Calculated properties

alpha-quartz SiO₂, Hf dopant on a Si site next to the O self-interstitial, charge +2, spin 1, about C1 symmetry, nucleus: Si with 4 O at 1.56 to 1.90 Å, 2.73 Å from the atom with the most spin
functional: HSE06 hybrid DFT
remark: the isotropic part lacks core polarization
smallest-magnitude principal value of the ²⁹Si hyperfine tensor: -9.39 MHz
middle principal silicon-29 HFC value by magnitude: -9.52 MHz
largest-magnitude principal component of A(²⁹Si): -18.1 MHz

4H-SiC, B dopant on a C site next to a P dopant on a C site, 4H polytype, charge +1, spin 1/2, on the quasi-cubic site of C and the quasi-cubic site of C, about C1 symmetry, nucleus: Si with 3 C at 1.87 to 1.88 Å and 1 B at 2.01 Å, 2.01 Å from the atom with the most spin
functional: HSE06 hybrid DFT
remark: the isotropic part lacks core polarization
smallest-magnitude principal value of the ²⁹Si hyperfine tensor: -14.1 MHz
middle principal silicon-29 HFC value by magnitude: -15.7 MHz
largest-magnitude principal component of A(²⁹Si): -85.1 MHz

Si-I, Au on a lattice site next to an interstitial vanadium atom, charge +1, spin 1/2, about C2v symmetry, nucleus: Si with 4 Si at 2.36 to 2.37 Å, 4.73 Å from the atom with the most spin, mean of 2 alike
functional: HSE06 hybrid DFT
remark: the ground state is unsure; may be spin-contaminated; the isotropic part lacks core polarization
smallest-magnitude principal value of the ²⁹Si hyperfine tensor: 16.2 MHz
middle principal silicon-29 HFC value by magnitude: 18.3 MHz
largest-magnitude principal component of A(²⁹Si): 30.0 MHz

HfSiO₄ [I4₁/amd], N dopant on an O site next to a N dopant on an O site, charge -1, spin 1/2, about C1 symmetry, nucleus: Si with 3 O at 1.62 to 1.63 Å and 1 N at 1.70 Å, 1.7 Å from the atom with the most spin
functional: HSE06 hybrid DFT
remark: this charge is never the stable one; the isotropic part lacks core polarization
smallest-magnitude principal value of the ²⁹Si hyperfine tensor: 29.3 MHz
middle principal silicon-29 HFC value by magnitude: 31.0 MHz
largest-magnitude principal component of A(²⁹Si): 33.3 MHz

hexagonal GeO₂, Hf dopant on a Ge site next to a Si dopant on a Ge site, charge +1, spin 1/2, about C1 symmetry, nucleus: Si with 4 O at 1.59 to 1.69 Å, part of the defect, 1.69 Å from the atom with the most spin
functional: HSE06 hybrid DFT
remark: HSE06, which gave the structure, may spread the hole too far; the isotropic part lacks core polarization
smallest-magnitude principal value of the ²⁹Si hyperfine tensor: 28.4 MHz
middle principal silicon-29 HFC value by magnitude: 29.6 MHz
largest-magnitude principal component of A(²⁹Si): 31.6 MHz

beta-Si₃N₄ [P6₃/m], interstitial Rh atom, charge 0, spin 1/2, about C1 symmetry, nucleus: Si with 4 N at 1.73 to 1.75 Å, 2.72 Å from the atom with the most spin
functional: HSE06 hybrid DFT
remark: the isotropic part lacks core polarization
smallest-magnitude principal value of the ²⁹Si hyperfine tensor: 1.19 MHz
middle principal silicon-29 HFC value by magnitude: 2.44 MHz
largest-magnitude principal component of A(²⁹Si): 2.70 MHz

zinc-blende Si₀.₅Ge₀.₅, Ga dopant on a Si site next to an interstitial H atom, an ordered alloy, charge -1, spin 1/2, about Cs symmetry, nucleus: Si with 4 Ge at 2.39 to 2.40 Å, 8.23 Å from the atom with the most spin, mean of 2 alike
functional: HSE06 hybrid DFT
remark: this charge is never the stable one; probably depends on the cell's size; the isotropic part lacks core polarization
smallest-magnitude principal value of the ²⁹Si hyperfine tensor: -26.6 MHz
middle principal silicon-29 HFC value by magnitude: -27.2 MHz
largest-magnitude principal component of A(²⁹Si): -30.4 MHz

sinoite (Si₂N₂O), Mn dopant on a Si site, charge 0, spin 3/2, about C1 symmetry, nucleus: Si with 1 O at 1.62 Å and 3 N at 1.71 to 1.73 Å, 3.03 Å from the atom with the most spin
functional: HSE06 hybrid DFT
remark: the isotropic part lacks core polarization
smallest-magnitude principal value of the ²⁹Si hyperfine tensor: -4.60 MHz
middle principal silicon-29 HFC value by magnitude: -4.99 MHz
largest-magnitude principal component of A(²⁹Si): -7.46 MHz